At the DFT-r2SCAN level, a dilute Pb dopant in TiGe (Pnma) shows a solution enthalpy ΔH_sol of lead of 2.22 eV, a ΔH_sol(Pb) at saturation of 2.22 eV and a V(cell with one Pb solute) − V(pristine cell) of 11.9 Å3.
According to DFT-r2SCAN, a dilute Pb solute in ScTi9N9 (P-1) has a solution enthalpy ΔH_sol of lead of 6.45 eV, a ΔH_sol(Pb) at saturation of 6.45 eV and a V(cell with one Pb solute) − V(pristine cell) of 10.0 Å3.
According to DFT-r2SCAN, a dilute Pb solute in CoIr8 (I4/mmm) has a solution enthalpy ΔH_sol of lead of 2.01 eV, a ΔH_sol(Pb) at saturation of 2.01 eV and a V(cell with one Pb solute) − V(pristine cell) of 8.0 Å3.
At the DFT-r2SCAN level, a dilute Pb dopant in Fe3Ir4 (I4/mmm) shows a solution enthalpy ΔH_sol of lead of 1.25 eV, a ΔH_sol(Pb) at saturation of 1.25 eV and a V(cell with one Pb solute) − V(pristine cell) of 8.8 Å3.
At the DFT-r2SCAN level, a dilute Pb dopant in Zr6N5 (C2/m) shows a solution enthalpy ΔH_sol of lead of 5.74 eV, a ΔH_sol(Pb) at saturation of 6.41 eV and a V(cell with one Pb solute) − V(pristine cell) of 8.3 Å3.
According to DFT-r2SCAN, a dilute Pb solute in Zr4C3 (C2/m) has a solution enthalpy ΔH_sol of lead of 3.33 eV, a ΔH_sol(Pb) at saturation of 4.28 eV and a V(cell with one Pb solute) − V(pristine cell) of 26.0 Å3.
According to DFT-r2SCAN, a dilute Pb dopant in α-V2C has a solution enthalpy ΔH_sol of lead of 5.31 eV, a ΔH_sol(Pb) at saturation of 5.31 eV and a V(cell with one Pb solute) − V(pristine cell) of 9.5 Å3.
At the DFT-r2SCAN level, a dilute Pb dopant in B20 CoSi (P2_13) shows a solution enthalpy ΔH_sol of lead of 3.71 eV, a ΔH_sol(Pb) at saturation of 3.71 eV and a V(cell with one Pb solute) − V(pristine cell) of 13.3 Å3.